When a neutral Hg interstitial in Cd4Hg2S3Se3 [Pmm2] (24-atom cell, from the pure elements) is calculated with r²SCAN+D3(BJ)-ATM, the formation enthalpy is 1.9 eV.

We ran vdW-DF-C09 on a neutral W vacancy (site 1 of 5) in W5MoIr5Cu [Pm] (24-atom cell, from the pure elements) (remark: doubtful: it includes the strain energy of another functional's geometry) and found that its formation enthalpy is 3.7 eV.

We ran PBEsol on a neutral Nb vacancy (next to 1 C and 5 N) in Ti5Nb3C2N6 [Pm] (32-atom cell, from the pure elements) and found that its formation enthalpy is 2.8 eV.

When a neutral vanadium antisite on the germanium site in MnCrVGe [#216] (32 atoms per supercell, pure elements as reference) is calculated with r²SCAN+rVV10 (remark: doubtful: it includes the strain energy of another functional's geometry), the formation enthalpy is -0.4 eV.